| Formula | Symmetry | Case | measured | Functional | Remark | Result |
|---|---|---|---|---|---|---|
| trigonal Ga3SbAs2 | P3m1 | - | - | r2SCAN | - | elastic constant C44 36.77 GPa; Poisson's ratio (Hill average) 0.242; Vickers hardness (empirical estimate) 6.095 GPa; longitudinal speed of sound in a polycrystal 4.702 km/s; transverse speed of sound in a polycrystal 2.744 km/s; elastic Debye temperature 310.6 K |
| B2 RuGa | Pm-3m | - | - | PBEsol | - | elastic constant C44 124.0 GPa; Poisson's ratio (Hill average) 0.306; longitudinal speed of sound in a polycrystal 5.894 km/s; transverse speed of sound in a polycrystal 3.115 km/s; elastic Debye temperature 436.3 K |
| rhombohedral In2Al2Sb3As | R3m | - | - | PET-OMAD-S (machine-learned potential) | - | elastic constant C44 20.54 GPa |
| trigonal NbMoN2 | P-3m1 | - | - | PET-OMat-S (machine-learned potential) | - | elastic constant C44 241.6 GPa; Poisson's ratio (Hill average) 0.249; longitudinal speed of sound in a polycrystal 8.224 km/s; transverse speed of sound in a polycrystal 4.753 km/s; elastic Debye temperature 715.9 K |
| ferroelectric LiNbO3 | R3c | - | C44 = 60 GPa (trigonal, 298 K), Poisson's ratio = 0.25, longitudinal speed of sound = 6570 m/s, transverse speed of sound = 3.777 km/s (trigonal, single crystal, 293 K, Hill average of single-crystal constants, adiabatic, resonance), Debye temperature = 560 K (calorimetric, approximate; same value from elastic constants) | SevenNet-0+D3(BJ) (machine-learned potential) | - | elastic constant C44 45.99 GPa; Poisson's ratio (Hill average) 0.291; longitudinal speed of sound in a polycrystal 6.125 km/s; transverse speed of sound in a polycrystal 3.325 km/s; elastic Debye temperature 500.3 K |
| InBAsSb | R3m | - | - | PBE | - | elastic constant C44 32.79 GPa; Poisson's ratio (Hill average) 0.251; Vickers hardness (empirical estimate) 5.544 GPa; longitudinal speed of sound in a polycrystal 4.433 km/s; transverse speed of sound in a polycrystal 2.556 km/s; elastic Debye temperature 293.7 K |
| tetragonal MgCd4O5 | I-4 | - | - | MACE-MPA-0 (machine-learned potential) | - | elastic constant C44 37.10 GPa |
| SnPbSi6 | P-42m | - | - | PBE | doubtful | elastic constant C44 51.64 GPa; Poisson's ratio (Hill average) 0.251; longitudinal speed of sound in a polycrystal 5.299 km/s; transverse speed of sound in a polycrystal 3.056 km/s; elastic Debye temperature 348.5 K |
| tetragonal Ca4SnAs | I4mm | - | - | MACE-MPA-0 (machine-learned potential) | - | elastic constant C44 23.04 GPa; Poisson's ratio (Hill average) 0.247; longitudinal speed of sound in a polycrystal 4.460 km/s; transverse speed of sound in a polycrystal 2.584 km/s; elastic Debye temperature 273.9 K |
| trigonal Al3NP2 | P3m1 | - | - | PBE | - | elastic constant C44 44.35 GPa; Poisson's ratio (Hill average) 0.290; Vickers hardness (empirical estimate) 7.189 GPa; longitudinal speed of sound in a polycrystal 7.981 km/s; transverse speed of sound in a polycrystal 4.340 km/s; elastic Debye temperature 558.7 K |
| Si7Ge3Sn4 | R3m | - | - | PET-OMAD-S (machine-learned potential) | - | elastic constant C44 19.94 GPa; Poisson's ratio (Hill average) 0.322; Vickers hardness (empirical estimate) 3.858 GPa; longitudinal speed of sound in a polycrystal 4.726 km/s; transverse speed of sound in a polycrystal 2.422 km/s; elastic Debye temperature 279.2 K |
| trigonal FeNi5 | P-3m1 | - | - | EAM (force field) | - | elastic constant C44 94.12 GPa |
| rhombohedral B4Ge | R-3m | - | - | MACE-MPA-0 (machine-learned potential) | - | elastic constant C44 42.43 GPa; Poisson's ratio (Hill average) 0.321; longitudinal speed of sound in a polycrystal 7.981 km/s; transverse speed of sound in a polycrystal 4.098 km/s; elastic Debye temperature 643.6 K |
| SrZrPt2Bi2 | R3m | - | - | PET-MAD-S 1.6 (machine-learned potential) | - | elastic constant C44 28.13 GPa |
| In2AsSb | P-4m2 | - | - | LDA | - | elastic constant C44 31.96 GPa; Poisson's ratio (Hill average) 0.296; Vickers hardness (empirical estimate) 3.713 GPa; longitudinal speed of sound in a polycrystal 3.834 km/s; transverse speed of sound in a polycrystal 2.063 km/s; elastic Debye temperature 219.1 K |
| tetragonal MgSn3O4 | P4mm | - | - | rVV10 | - | elastic constant C44 -4.04 GPa |
| Au4Cd | R-3m | - | - | PET-MAD-S 1.6 (machine-learned potential) | - | elastic constant C44 19.78 GPa; Poisson's ratio (Hill average) 0.437; longitudinal speed of sound in a polycrystal 2.792 km/s; transverse speed of sound in a polycrystal 0.933 km/s; elastic Debye temperature 120.1 K |
| Sc5Al3N8 | P3m1 | - | - | PET-MAD-S 1.6 (machine-learned potential) | - | elastic constant C44 76.00 GPa; Poisson's ratio (Hill average) 0.344; longitudinal speed of sound in a polycrystal 8.265 km/s; transverse speed of sound in a polycrystal 4.034 km/s; elastic Debye temperature 576.1 K |
| Cd2HgZnS4 | P3m1 | P3m1 order with 30% unlike pairs | - | PET-OMAD-S+D3(BJ) (machine-learned potential) | - | elastic constant C44 14.98 GPa; highest zone-centre vibration of the computed cell 335.5 cm⁻¹; energy relative to the P3m1 order with 20% unlike pairs 0.755 meV/atom |
| rhombohedral Na2TaNbO6 | R-3 | - | - | MACE-MPA-0 (machine-learned potential) | - | elastic constant C44 24.41 GPa; Poisson's ratio (Hill average) 0.326; longitudinal speed of sound in a polycrystal 6.026 km/s; transverse speed of sound in a polycrystal 3.060 km/s; elastic Debye temperature 442.2 K |
| YScInN3 | P3m1 | - | - | PET-MAD-S 1.6 (machine-learned potential) | - | elastic constant C44 88.69 GPa |
| rhombohedral ScZnInO4 | R3m | - | - | MACE-MPA-0 (machine-learned potential) | - | elastic constant C44 48.34 GPa |
| L12 PtCu3 | - | - | - | r2SCAN | - | elastic constant C44 92.32 GPa; Poisson's ratio (Hill average) 0.354; longitudinal speed of sound in a polycrystal 4.621 km/s; transverse speed of sound in a polycrystal 2.196 km/s; elastic Debye temperature 316.9 K |
| CaBi2Pb | P4/mmm | - | - | PET-OMat-S (machine-learned potential) | - | elastic constant C44 17.45 GPa; Poisson's ratio (Hill average) 0.384; longitudinal speed of sound in a polycrystal 2.403 km/s; transverse speed of sound in a polycrystal 1.041 km/s; elastic Debye temperature 111.2 K |